DFT results

When an antimony-on-sulfur substitution (Sb_S) in Cu2STe in P4mm (dopant: Sb, 6.25%) is calculated with DFT (LDA), the density of states within about 0.4 eV of the Fermi level is 0.525 states/eV per atom. We ran DFT-r2SCAN on MnP-type PdGe and found that its density of states within about 0.4 eV of the Fermi level is 0.249 states/eV per atom. When cubic CoSe2 is calculated with DFT-r2SCAN, the density of states within about 0.4 eV of the Fermi level is 0.319 states/eV per atom, the spin polarisation near the Fermi level is 80.50 % and the largest spin moment on one atom is 1.037 μB. We ran DFT-PBE on an arsenic-on-silicon substitution (As_Si) (next to 4 Co) in NiCo2Si6 in P-3m1 (dopant: As, 16.7%) and found that its density of states within about 0.4 eV of the Fermi level is 0.210 states/eV per atom. We ran DFT-r2SCAN on a gallium-on-indium substitution (Ga_In) in InTaSe2 in P-6m2 (dopant: Ga, 25%) and found that its density of states within about 0.4 eV of the Fermi level is 0.377 states/eV per atom. When a neutral manganese-site vacancy (V_Mn) (next to 4 Ni) in Ni2PtMn3Sb3 in P3m1 (supercell size: 36 atoms) is calculated with DFT-PBEsol, the density of states within about 0.4 eV of the Fermi level is 0.350 states/eV per atom, the spin polarisation near the Fermi level is 58.38 %, the net spin moment of the cell is 41.2 μB and the largest spin moment on one atom is 3.522 μB. We ran DFT-PBE on a neutral native tungsten interstitial (W_i) in WNbS3Se in P3m1 (supercell size: 24 atoms) and found that its density of states within about 0.4 eV of the Fermi level is 0.335 states/eV per atom. When an arsenic-on-silicon substitution (As_Si) (next to 2 Si and 4 Ti) in Ti3HfSi8 in C2 (site fraction 1/24) is calculated with MS2, the density of states within about 0.4 eV of the Fermi level is 0.318 states/eV per atom. When Ba2TiNbO6 in P4/mmm is calculated with DFT-PBE, the density of states within about 0.4 eV of the Fermi level is 0.214 states/eV per atom. We ran PBE+SOC on Ag (remark: doubtful) and found that its density of states within about 0.4 eV of the Fermi level is 0.275 states/eV per atom. When a neutral carbon-site vacancy (V_C) (next to 6 Ta) in Ta3ZrC4 in Pm-3m (supercell size: 32 atoms) is calculated with DFT-PBEsol, the density of states within about 0.4 eV of the Fermi level is 0.295 states/eV per atom. When a selenium-on-sulfur substitution (Se_S) (site 5 of 6) in SnNbHfS6 in P3m1 (site fraction 1/24) is calculated with DFT (LDA), the density of states within about 0.4 eV of the Fermi level is 0.246 states/eV per atom. We ran DFT (LDA) on RuNiCo2Si8 in I4/mmm and found that its density of states within about 0.4 eV of the Fermi level is 0.354 states/eV per atom and its energy of mixing from CoNiSi4 and CoRuSi4 in the P4/mmm structure is 2.300 meV/atom. We ran DFT-PBE on a neutral aluminum-site vacancy (V_Al) (site 3 of 4) in AlIr in P3m1 (-3% biaxial strain in the (0001) plane, 32-atom supercell) and found that its density of states within about 0.4 eV of the Fermi level is 0.550 states/eV per atom. When Hf4C3N in Pm-3m is calculated with WC, the density of states within about 0.4 eV of the Fermi level is 0.180 states/eV per atom. We ran DFT-PBEsol on Pt2GeSi in Pmma and found that its density of states within about 0.4 eV of the Fermi level is 0.184 states/eV per atom. We ran DFT-PBEsol on B2 AlCo in Pm-3m (remark: doubtful) and found that its density of states within about 0.4 eV of the Fermi level is 0.422 states/eV per atom. We ran rev-vdW-DF2 on Ge2SbGaTe5 in P3m1 and found that its density of states within about 0.4 eV of the Fermi level is 0.348 states/eV per atom. We ran DFT-PBEsol on a neutral palladium-site vacancy (V_Pd) in MnP-type PdSi in Pnma (supercell size: 32 atoms) and found that its density of states within about 0.4 eV of the Fermi level is 0.283 states/eV per atom. When a bismuth-on-niobium substitution (Bi_Nb) in a sheet of NbSe2 (dopant: Bi, 25%) is calculated with LDA (VWN) (remark: doubtful), the density of states within about 0.4 eV of the Fermi level is 0.544 states/eV per atom. When a cobalt-on-copper substitution (Co_Cu) (12-fold site) in cuprostibite (Cu2Sb) (-1.5% biaxial strain in the (001) plane, 1/16 doping) is calculated with r2SCAN+rVV10, the density of states within about 0.4 eV of the Fermi level is 0.329 states/eV per atom and the spin polarisation near the Fermi level is -9.99 %. When a neutral tungsten-site vacancy (V_W) (site 1 of 2) in MoWN2 in P3m1 (supercell size: 32 atoms) is calculated with DFT-PBE, the density of states within about 0.4 eV of the Fermi level is 0.357 states/eV per atom. We ran DFT-PBEsol on bcc In and found that its density of states within about 0.4 eV of the Fermi level is 0.463 states/eV per atom. When a niobium-on-tungsten substitution (Nb_W) (site 2 of 2) in W3TaSi8 in P4/mmm (site fraction 1/6) is calculated with vdW-DF-cx, the density of states within about 0.4 eV of the Fermi level is 0.229 states/eV per atom. When Mg2Cu3Zn in R-3m is calculated with PW91, the density of states within about 0.4 eV of the Fermi level is 0.390 states/eV per atom. We ran vdW-DF-C09 on Sb substituting for Pt in TiPtS2Se2 in P-3m1 (1 in 4) (remark: doubtful) and found that its density of states within about 0.4 eV of the Fermi level is 0.295 states/eV per atom. We ran DFT-r2SCAN on Ag substituting for Rh in Ru5Rh in Pmm2 (12.5% Ag) and found that its density of states within about 0.4 eV of the Fermi level is 0.866 states/eV per atom. When an iodine-on-tellurium substitution (I_Te) in a sheet of HfSiTe (in-plane biaxial strain ε = +0.5%, substitution fraction 1/8) is calculated with r2SCAN+rVV10 (remark: doubtful), the density of states within about 0.4 eV of the Fermi level is 0.260 states/eV per atom. We ran DFT-PBE on neutral lithium on the silicon site (Li_Si) in AlLiSi in P4/nmm (supercell size: 24 atoms) and found that its density of states within about 0.4 eV of the Fermi level is 0.233 states/eV per atom. When an antimony-on-selenium substitution (Sb_Se) in VWS2Se2 in P-6m2 (site fraction 1/8) is calculated with PBE+D3(BJ), the density of states within about 0.4 eV of the Fermi level is 0.380 states/eV per atom, the spin polarisation near the Fermi level is -3.49 % and the largest spin moment on one atom is 0.523 μB. We ran LAK on CrRbKF6 in F-43m (remark: doubtful) and found that its density of states within about 0.4 eV of the Fermi level is 0.423 states/eV per atom and its spin polarisation near the Fermi level is 100 %. When GaInTe2 in P2/m is calculated with DFT-r2SCAN, the density of states within about 0.4 eV of the Fermi level is 0.417 states/eV per atom.